Calculated properties

the reaction CH3OH* → CH3O* + H* on Ru(0001) precovered with 5.9 C2H5 per nm², 1.02 nm² cell / optB88-vdW//rev-vdW-DF2 (remark: the same calculation in rev-vdW-DF2 missed its lab check on clean surfaces' barriers) / intrinsic activation energy of the surface step, from the adsorbed reactant 0.87 eV / Ea,rev (from separately adsorbed products) 1.19 eV / saddle-point energy with respect to the gaseous reactant 0.48 eV
hydrogen loss from adsorbed SiHBr2 (SiHBr2* → SiBr2* + H*) on the Mo/Si-terminated (110) slab of tetragonal MoSi2 / rev-vdW-DF2 (remark: this method missed its lab check) / intrinsic activation energy of the surface step, from the adsorbed reactant 0.69 eV
elementary step MoO2F2* → MoOF2* + O* on NH-covered Mo(110) with 10.7 preadsorbed NH per nm², 1.12 nm² cell / optB88-vdW//rev-vdW-DF2 (remark: the same calculation in rev-vdW-DF2 missed its lab check on clean surfaces' barriers; the layer rearranges into a higher form than its reference, and a lower one may exist; the barrier may be too high, as the path starts above the reactants' lowest state; the saddle has no imaginary mode on a rigid slab; the saddle is mainly another motion than the bond's breaking) / intrinsic activation energy of the surface step, from the adsorbed reactant 0.73 eV
the reaction Si2H6* → 2 SiH3* on Si-terminated IrSi(011) (axes b < a < c) precovered with 7.6 Si per nm², 1.57 nm² cell / rev-vdW-DF2 (remark: this method missed its lab check on clean surfaces' barriers) / intrinsic activation energy of the surface step, from the adsorbed reactant 0.71 eV / Ea,rev (from separately adsorbed products) 1.76 eV / saddle-point energy with respect to the gaseous reactant 0.26 eV
Al(C2H5)(ads) → Al(ads) + C2H5(ads) on RuAl(110) with mixed Al/Ru termination / r2SCAN+rVV10//rev-vdW-DF2 (remark: the same calculation in rev-vdW-DF2 missed its lab check; the slab's lower magnetic state isn't used) / intrinsic activation energy of the surface step, from the adsorbed reactant 0.91 eV
the reaction Rh(cod)(Cp)* → Rh(cyclo[CH2CH2CHCHCH2CHCHCH])(Cp)* + H* on Rh(111) precovered with 7.6 CO per nm², 1.57 nm² cell, cod: 1,5-cyclooctadiene / rev-vdW-DF2 (remark: this method missed its lab check on clean surfaces' barriers; the barrier may be too high, as the path starts above the reactants' lowest state) / intrinsic activation energy of the surface step, from the adsorbed reactant 1.11 eV / change in transition-state energy from the clean surface, with both energies relative to the gas -0.67 eV
the reaction CH3CHCH2N(CH3)CH3* → CH3CHCHN(CH3)CH3* + H* on Ni/Si-terminated NiSi(010) (axes b < a < c) / rev-vdW-DF2 (remark: this method missed its lab check; a much lower path may exist) / intrinsic activation energy of the surface step, from the adsorbed reactant 1.24 eV
reaction H2* → 2 H* on Al-terminated θ-CuAl2(001) precovered with 7.5 I per nm², 1.46 nm² cell / r2SCAN+rVV10//rev-vdW-DF2 (remark: the same calculation in rev-vdW-DF2 missed its lab check on clean surfaces' barriers; the surface itself rearranges; the layer rearranges into a higher form than its reference, and a lower one may exist; may include a further rebuilding of the surface) / intrinsic activation energy of the surface step, from the adsorbed reactant 1.10 eV / Ea,rev (from separately adsorbed products) 1.02 eV / saddle-point energy with respect to the gaseous reactant 1.05 eV / change in transition-state energy from the clean surface, with both energies relative to the gas 0.54 eV
the reaction Si3H8* → SiH3SiH2* + SiH3* on Si-terminated HfSi(210) (axes b < c < a) / optB88-vdW//rev-vdW-DF2 (remark: the same calculation in rev-vdW-DF2 missed its lab check; an adsorbate has partly split) / intrinsic activation energy of the surface step, from the adsorbed reactant 0.10 eV
reaction Ir(CH2CHCHCH2)(Cp)* → Ir(Cp)* + CH2CHCHCH2* on Ir(111) precovered with 1.9 (Cp) per nm², 1.61 nm² cell / RPBE//rev-vdW-DF2 (remark: the layer has a lower arrangement that the search missed; DFT didn't follow the whole path; the reactant is unbound in this method, so this means little) / intrinsic activation energy of the surface step, from the adsorbed reactant 2.09 eV
step cyclo[CH(SiI2)CHCHCHCH]* → (C5H5)* + SiI2* on Si/Ti-terminated C54-TiSi2(131) (axes a < b < c) / optB88-vdW//rev-vdW-DF2 (remark: the same calculation in rev-vdW-DF2 missed its lab check) / intrinsic activation energy of the surface step, from the adsorbed reactant 0.69 eV
reaction Si2H6* → 2 SiH3* on Co/Si-terminated CoSi(100) precovered with 1.9 (EtCp) per nm², 1.56 nm² cell / RPBE//rev-vdW-DF2 (remark: it may split as it lands; the barrier may be too high, as the path starts above the reactants' lowest state; a lower path, on which other bonds change too, may exist) / intrinsic activation energy of the surface step, from the adsorbed reactant 0.96 eV
the reaction Si2Cl6* → 2 SiCl3* on Ni-terminated δ-Ni2Si(100) (axes b < a < c) precovered with 1.9 PF3 per nm², 1.05 nm² cell / RPBE//rev-vdW-DF2 (remark: close to its periodic image, so may depend on the cell's size; only an estimate, as no saddle converged; the reactant is unbound in this method, so this means little) / intrinsic activation energy of the surface step, from the adsorbed reactant 1.33 eV
the reaction Al(N(CH3)2)(Cp)* → Al(Cp)* + N(CH3)2* on Al-terminated Ni2Al3(10-11) / optB88-vdW//rev-vdW-DF2 (remark: the same calculation in rev-vdW-DF2 missed its lab check) / intrinsic activation energy of the surface step, from the adsorbed reactant 0.75 eV
fragmentation of adsorbed Al(CH3)2Cl into Al(CH3)Cl and CH3 adspecies on Al-terminated NiAl(100) / rev-vdW-DF2 (remark: this method missed its lab check; it probably has a faster way to split) / intrinsic activation energy of the surface step, from the adsorbed reactant 0.00 eV / saddle-point energy with respect to the gaseous reactant -1.97 eV
Hf(HBr)(NH2)Br3* formation from Hf(NH3)Br4* on Hf/N-terminated HfN(100) / RPBE//rev-vdW-DF2 / intrinsic activation energy of the surface step, from the adsorbed reactant 1.60 eV
the reaction [CH3][N]1[SiH]2[N]([CH3])[C]12[CH3]* → cyclo[C(CH3)(NCH3)N(CH3)SiH]* on Ni(111) / r2SCAN+rVV10//rev-vdW-DF2 (remark: the same calculation in rev-vdW-DF2 missed its lab check; it probably has a faster way to split; only an estimate, as no saddle converged; the top lies below the separated reactants or products) / intrinsic activation energy of the surface step, from the adsorbed reactant 0.68 eV / saddle-point energy with respect to the gaseous reactant -3.22 eV
AlH2Cl* → AlHCl* + H* step on Al-terminated D0₂₃-ZrAl3(110) / RPBE//rev-vdW-DF2 / intrinsic activation energy of the surface step, from the adsorbed reactant 0.34 eV / saddle-point energy with respect to the gaseous reactant -1.35 eV
SiFCH3(a) → CH3(a) + SiF(a) on the platinum (111) surface / RPBE//rev-vdW-DF2 / intrinsic activation energy of the surface step, from the adsorbed reactant 0.73 eV
decomposition of *SiHCH3 to *CH3 and *SiH over ScSi(010) terminated by both Sc and Si (lattice constants c < a < b) / optB88-vdW//rev-vdW-DF2 (remark: the same calculation in rev-vdW-DF2 missed its lab check) / intrinsic activation energy of the surface step, from the adsorbed reactant 0.52 eV
the reaction HCHO* → HCO* + H* on N-terminated ε-TaN(10-11) / optB88-vdW//rev-vdW-DF2 (remark: the same calculation in rev-vdW-DF2 missed its lab check) / intrinsic activation energy of the surface step, from the adsorbed reactant 0.63 eV / saddle-point energy with respect to the gaseous reactant -2.58 eV
elementary step SiH3CH3* ⟶ CH3* + SiH3* on Mo3Si(110) (Si termination) precovered with 3.7 N(CH3)2/nm², 1.35 nm² cell / RPBE//rev-vdW-DF2 (remark: the layer rearranges into a higher form than its reference, and a lower one may exist; the search may have missed a lower arrangement of the layer) / intrinsic activation energy of the surface step, from the adsorbed reactant 1.77 eV / Ea,rev (from separately adsorbed products) 0.35 eV / saddle-point energy with respect to the gaseous reactant 1.40 eV / change in transition-state energy from the clean surface, with both energies relative to the gas 1.16 eV
elementary step C2H2* → CHC* + H* on the Si-terminated ZrSi2(021) surface, axes c < a < b / r2SCAN+rVV10//rev-vdW-DF2 (remark: the same calculation in rev-vdW-DF2 missed its lab check) / intrinsic activation energy of the surface step, from the adsorbed reactant 1.01 eV / saddle-point energy with respect to the gaseous reactant -1.75 eV
dissociation of adsorbed SiCl2F2 into adsorbed SiCl2F and F on the Co/Si-terminated CoSi2(110) surface / RPBE//rev-vdW-DF2 (remark: DFT didn't follow the whole path; the reactant is unbound in this method, so this means little) / intrinsic activation energy of the surface step, from the adsorbed reactant 1.30 eV